## PdY<sub>2</sub>Ge in Amm2
r2SCAN-L results
density of states within about 0.2 eV of the Fermi energy: 0.474 states/eV per atom
average band velocity magnitude at E<sub>F</sub>: 3.552 10⁵ m/s

## HfCoGe2 in P4/nmm
LDA (VWN) results
density of states within about 0.2 eV of the Fermi energy: 0.531 states/eV per atom

## Sn<sub>2</sub>VS<sub>5</sub>Se in P3m1
BEEF-vdW results
remark: doubtful: it relaxed to a cell whose proportions differ from the given one's by over 8%
density of states within about 0.2 eV of the Fermi energy: 0.274 states/eV per atom
DOS spin polarization near E<sub>F</sub>: 91.90 %
largest single-site spin moment (m<sub>max</sub>): 1.283 μB

## Sn<sub>2</sub>In<sub>7</sub> in P-31m, +1.6% equibiaxial strain in (11-20), other strain components zero
hybrid DFT (HSE06) results
remark: doubtful
density of states within about 0.2 eV of the Fermi energy: 0.415 states/eV per atom

## Mo<sub>2</sub>V in Cmcm
SCAN results
density of states within about 0.2 eV of the Fermi energy: 0.538 states/eV per atom

## orthorhombic chromium monoboride, sheared by +2.25% between the [001] and [010] axes
DFT (LDA) results
density of states within about 0.2 eV of the Fermi energy: 0.645 states/eV per atom
average band velocity magnitude at E<sub>F</sub>: 3.500 10⁵ m/s
strain energy: 3.094 meV per atom
shear stress: 5.543 GPa

## In<sub>2</sub>TaTi in P4/mmm
PBEsol+SOC results
density of states within about 0.2 eV of the Fermi energy: 0.633 states/eV per atom

## Ag<sub>2</sub>Ti in P6/mmm
rSCAN results
density of states within about 0.2 eV of the Fermi energy: 0.807 states/eV per atom
average band velocity magnitude at E<sub>F</sub>: 3.983 10⁵ m/s

## Cu<sub>7</sub>Ti in Fm-3m
WC results
density of states within about 0.2 eV of the Fermi energy: 0.721 states/eV per atom
DOS spin polarization near E<sub>F</sub>: 53.12 %
largest single-site spin moment (m<sub>max</sub>): 0.474 μB

## MgTiAu2 in P63/mmc, on the lattice of MgScAu2
DFT (PBEsol) results
density of states within about 0.2 eV of the Fermi energy: 0.700 states/eV per atom

## HfZnAs<sub>2</sub> in R-3m
BEEF-vdW results
density of states within about 0.2 eV of the Fermi energy: 0.308 states/eV per atom
average band velocity magnitude at E<sub>F</sub>: 5.600 10⁵ m/s

## B2 CuTi in Pm-3m, cell parameters taken from TiRu
AM05+SOC results
density of states within about 0.2 eV of the Fermi energy: 1.075 states/eV per atom
largest single-site spin moment (m<sub>max</sub>): 0.547 μB
maximum absolute local orbital moment: 0.005 μB

## Fe4HfSi3 in P4/mmm, -1% biaxial strain in the (001) plane
DFT (r2SCAN) results
remark: doubtful: the average over energy may be far from the value at the Fermi level itself, and can even change the other way
density of states within about 0.2 eV of the Fermi energy: 0.271 states/eV per atom

## Y<sub>2</sub>SbTe in R3m
optB88-vdW results
density of states within about 0.2 eV of the Fermi energy: 0.637 states/eV per atom
average band velocity magnitude at E<sub>F</sub>: 3.330 10⁵ m/s

## Ta<sub>2</sub>Si<sub>3</sub>C<sub>4</sub>Ge in R3m, under an applied pressure of 6 GPa
optB88-vdW results
density of states within about 0.2 eV of the Fermi energy: 0.292 states/eV per atom

## PbSn<sub>3</sub>Co<sub>2</sub> in Fmm2, under an applied pressure of 6 GPa
r2SCAN+SOC results
density of states within about 0.2 eV of the Fermi energy: 0.455 states/eV per atom

## B2 InPd, ε_[111] = +2.25%, uniaxial
DFT (r2SCAN) results
density of states within about 0.2 eV of the Fermi energy: 0.316 states/eV per atom
average band velocity magnitude at E<sub>F</sub>: 11.06 10⁵ m/s
strain energy: 3.342 meV per atom
tension-positive uniaxial stress: 3.045 GPa

## AlZnRh<sub>2</sub> in Fm-3m
DFT (LDA) results
density of states within about 0.2 eV of the Fermi energy: 0.273 states/eV per atom
average band velocity magnitude at E<sub>F</sub>: 7.879 10⁵ m/s

## Sb2AsS2 in C2/m, at 3 GPa
optB88-vdW results
density of states within about 0.2 eV of the Fermi energy: 0.019 states/eV per atom

## TaIr in P4/mmm, +1% uniaxial strain along [100]
PBEsol+SOC results
density of states within about 0.2 eV of the Fermi energy: 0.765 states/eV per atom
average band velocity magnitude at E<sub>F</sub>: 6.024 10⁵ m/s

## NiRuNb<sub>2</sub> in P4/mmm
r2SCAN+rVV10 results
density of states within about 0.2 eV of the Fermi energy: 0.846 states/eV per atom
average band velocity magnitude at E<sub>F</sub>: 5.160 10⁵ m/s

## ZrHfGeN in P-6m2, cell parameters taken from HfZrSnN
DFT (r2SCAN) results
density of states within about 0.2 eV of the Fermi energy: 0.385 states/eV per atom

## fluorite-type In<sub>2</sub>Pt, ε_[110] = +0.75%, uniaxial
SCAN+rVV10 results
density of states within about 0.2 eV of the Fermi energy: 0.357 states/eV per atom
average band velocity magnitude at E<sub>F</sub>: 11.83 10⁵ m/s
strain energy: 0.272 meV per atom
tension-positive uniaxial stress: 0.965 GPa

## Cu<sub>2</sub>Pt in P-3m1
PBEsol+SOC results
density of states within about 0.2 eV of the Fermi energy: 0.365 states/eV per atom
average band velocity magnitude at E<sub>F</sub>: 7.688 10⁵ m/s

## SnGa<sub>2</sub>AuSr in Imm2
hybrid DFT (HSE06) results
density of states within about 0.2 eV of the Fermi energy: 0.269 states/eV per atom

## AlCaSr<sub>2</sub> in P4mm
OFR2 results
density of states within about 0.2 eV of the Fermi energy: 0.930 states/eV per atom
average band velocity magnitude at E<sub>F</sub>: 3.651 10⁵ m/s

## AlGa<sub>2</sub>PtLa in Imm2
DFT (LDA) results
density of states within about 0.2 eV of the Fermi energy: 0.475 states/eV per atom

## Pd<sub>2</sub>Mo<sub>3</sub>V<sub>3</sub> in R32
DFT (LDA) results
density of states within about 0.2 eV of the Fermi energy: 1.411 states/eV per atom

## scandium monogermanide in Cmcm, sheared by +4.5% between the [001] and [100] axes
WC results
density of states within about 0.2 eV of the Fermi energy: 0.521 states/eV per atom
average band velocity magnitude at E<sub>F</sub>: 4.318 10⁵ m/s

## GaBaSi in Pmmm
r2SCAN+SOC results
density of states within about 0.2 eV of the Fermi energy: 0.407 states/eV per atom

## Zr<sub>2</sub>TiSi<sub>2</sub> in P4/mbm, cell parameters taken from TiTa<sub>2</sub>Si<sub>2</sub>
WC results
density of states within about 0.2 eV of the Fermi energy: 0.883 states/eV per atom

## Sn<sub>2</sub>AsS in R-3m, ε_[11-20] = -1.2%, uniaxial
DFT (r2SCAN) results
density of states within about 0.2 eV of the Fermi energy: 0.467 states/eV per atom
average band velocity magnitude at E<sub>F</sub>: 7.075 10⁵ m/s
strain energy: 0.411 meV per atom
tension-positive uniaxial stress: -0.596 GPa